Computed values

When BaMgAg2Te2F2 in P4mm is calculated with AM05 (remark: doubtful: it includes the strain energy of another functional's geometry), the formation energy per atom is -1.5 eV atom⁻¹.